Simulation summary

When Cr_B in zinc-blende BN (net spin 3 μB at charge 0 and 4 μB at charge -1) is calculated with HSE06 (remark: such energies were too low in their lab check), the vertical emission energy if radiative (electron capture at charge 0) is 0.96 eV, the vertical photoionization energy (electron release from charge -1) is 2.06 eV, the vertical emission energy if radiative (hole capture at charge -1) is 3.73 eV and the vertical photoionization energy (hole release from charge 0) is 4.83 eV. We ran DD-r²SCAN on a nearest-neighbor Sn_Hf–Li_i pair in baddeleyite-type HfO2 (net spin 1 μB at charge 0 and 0 μB at charge -1, in a metastable form at charge 0) (remark: one charge is never the lowest (negative U); the host also self-traps holes; such values missed their lab check) and found that its vertical emission energy if radiative (hole capture at charge -1) is 3.32 eV and its vertical photoionization energy (hole release from charge 0) is 5.75 eV. When Ca on Ga's site next to a vacancy of Ga in wurtzite GaN in P63mc (net spin 2 μB at charge +2 and 1 μB at charge +1) is calculated with HISS (remark: the same atoms are lower as another defect; such values missed their lab check), the vertical emission energy if radiative (electron capture at charge +2) is 2.38 eV, the vertical photoionization energy (electron release from charge +1) is 3.95 eV, the vertical emission energy if radiative (hole capture at charge +1) is 0.11 eV and the vertical photoionization energy (hole release from charge +2) is 1.68 eV. When Fe on Ti's site in anatase TiO2 in I41/amd (net spin 5 μB at charge -1 and 4 μB at charge -2) is calculated with r2SCAN (remark: one charge would lose its carrier to a band; depends on the cell's size; the host also self-traps holes; such energies were too low in their lab check), the vertical emission energy if radiative (hole capture at charge -2) is 2.41 eV. We ran HISS on a nearest-neighbor P_Si–V_Si pair in alpha-quartz SiO2 in P3221 (net spin 2 μB at charge +1 and 1 μB at charge 0) (remark: such values missed their lab check) and found that its vertical emission energy if radiative (electron capture at charge +1) is 1.21 eV, its vertical photoionization energy (electron release from charge 0) is 8.41 eV, its vertical emission energy if radiative (hole capture at charge 0) is 0.56 eV and its vertical photoionization energy (hole release from charge +1) is 7.77 eV. We ran HSE06 on a nearest-neighbor V_O–V_Zr pair in HfZrO4 in Pc (on the O site with 2 Hf + 1 Zr neighbours at a mean 2.11 Å, net spin 1 μB at charge +1 and 0 μB at charge 0, in a metastable form at charge 0) (remark: such energies were too low in their lab check) and found that its vertical emission energy if radiative (electron capture at charge +1) is 2.43 eV and its vertical photoionization energy (electron release from charge 0) is 5.56 eV. We ran HSE06 on a vanadium atom occupying a silicon lattice site adjacent to a carbon vacancy in 4H-SiC in P63mc (on the hexagonal site of C and the hexagonal site of Si, net spin 0 μB at charge -1 and 1 μB at charge -2, in a metastable form at charge -2) (remark: such energies were too low in their lab check) and found that its vertical emission energy if radiative (electron capture at charge -1) is 0.16 eV, its vertical photoionization energy (electron release from charge -2) is 0.76 eV, its vertical emission energy if radiative (hole capture at charge -2) is 2.38 eV and its vertical photoionization energy (hole release from charge -1) is 2.98 eV. When Au_Al in 2H-AlN (net spin 2 μB at charge 0 and 1 μB at charge -1) is calculated with r2SCAN (remark: such energies were too low in their lab check), the vertical emission energy if radiative (electron capture at charge 0) is 2.80 eV, the vertical photoionization energy (electron release from charge -1) is 3.82 eV, the vertical emission energy if radiative (hole capture at charge -1) is 1.08 eV and the vertical photoionization energy (hole release from charge 0) is 2.11 eV. When N_O in alpha-Al2O3 in R-3c (net spin 0 μB at charge +1 and 1 μB at charge 0) is calculated with HSE06 (remark: the spin is unsure; a lower electronic state was found; such energies were too low in their lab check), the vertical emission energy if radiative (electron capture at charge +1) is 1.76 eV and the vertical photoionization energy (hole release from charge +1) is 6.36 eV. We ran HSE06 on Ir_Zr in monoclinic ZrO2 in P21/c (net spin 1 μB at charge -4 and 0 μB at charge -5) (remark: it has rearranged away from the named sites; one charge is never the lowest (negative U); the host also self-traps holes; such energies were too low in their lab check) and found that its vertical emission energy if radiative (hole capture at charge -5) is 3.33 eV. We ran HISS on Co on Y's site in cubic Y2O3 in Ia-3 (on the Y site with 6 O neighbours at a mean 2.28 Å, net spin 3 μB at charge -1 and 2 μB at charge -2, in a metastable form at charge -1) (remark: the host also self-traps holes; such values missed their lab check) and found that its vertical emission energy if radiative (hole capture at charge -2) is 4.16 eV. When a nearest-neighbor Hf_Ga–V_O pair in beta-Ga2O3 (on the Ga site with 6 O neighbours at a mean 2.00 Å and the O site with 3 Ga neighbours at a mean 1.87 Å, net spin 1 μB at charge +2 and 0 μB at charge +1, in a metastable form at charge +2) is calculated with DD-r²SCAN (remark: one charge is never the lowest (negative U); the pair isn't bound at some charges; such values missed their lab check), the vertical emission energy if radiative (electron capture at charge +2) is 1.67 eV and the vertical photoionization energy (electron release from charge +1) is 4.64 eV. We ran DD-r²SCAN on a nearest-neighbor Sn_Si–C_i pair in c-Si (net spin 0 μB at charge 0 and 1 μB at charge -1) (remark: such values missed their lab check) and found that its vertical emission energy if radiative (electron capture at charge 0) is 0.07 eV, its vertical photoionization energy (electron release from charge -1) is 0.26 eV, its vertical emission energy if radiative (hole capture at charge -1) is 0.89 eV and its vertical photoionization energy (hole release from charge 0) is 1.08 eV. We ran HSE06 on Rh_Ge in rutile GeO2 (net spin 2 μB at charge +1 and 1 μB at charge 0) (remark: such energies were too low in their lab check) and found that its vertical emission energy if radiative (electron capture at charge +1) is 2.40 eV, its vertical photoionization energy (electron release from charge 0) is 3.77 eV and its vertical photoionization energy (hole release from charge +1) is 1.38 eV. We ran HISS on Rh_Ga in CuAu-I ordered InGaAs2 in P-4m2 (net spin 1 μB at charge +1 and 2 μB at charge 0) (remark: the spin is unsure; such values missed their lab check) and found that its vertical emission energy if radiative (electron capture at charge +1) is 0.58 eV and its vertical photoionization energy (hole release from charge +1) is 0.36 eV. When Cd on Ti's site in tetragonal SrTiO3 in I4/mcm (net spin 1 μB at charge -1 and 0 μB at charge -2) is calculated with HSE06 (remark: one charge is never the lowest (negative U); depends on the cell's size; may include a distortion of the host itself; such energies were too low in their lab check), the vertical emission energy if radiative (electron capture at charge -1) is 1.35 eV and the vertical photoionization energy (hole release from charge -1) is 2.00 eV. We ran HISS on Cr_Zn in zinc-blende ZnS (net spin 4 μB at charge 0 and 5 μB at charge -1) (remark: such values missed their lab check) and found that its vertical emission energy if radiative (electron capture at charge 0) is 0.54 eV, its vertical photoionization energy (electron release from charge -1) is 1.13 eV, its vertical emission energy if radiative (hole capture at charge -1) is 2.79 eV and its vertical photoionization energy (hole release from charge 0) is 3.38 eV. We ran DD-r²SCAN on a vacancy of Mg in MgO in Fm-3m (net spin 3 μB at charge +1 and 2 μB at charge 0) (remark: such values missed their lab check) and found that its vertical emission energy if radiative (electron capture at charge +1) is 5.81 eV, its vertical photoionization energy (electron release from charge 0) is 8.52 eV, its vertical emission energy if radiative (hole capture at charge 0) is 0.10 eV and its vertical photoionization energy (hole release from charge +1) is 2.81 eV. When a nearest-neighbor Mg_In–V_In pair in bixbyite In2O3 (on the In site with 6 O neighbours at a mean 2.18 Å and the In site with 6 O neighbours at a mean 2.19 Å, net spin 2 μB at charge 0 and 1 μB at charge -1) is calculated with r2SCAN (remark: the host also self-traps holes; such energies were too low in their lab check), the vertical emission energy if radiative (hole capture at charge -1) is 0.19 eV.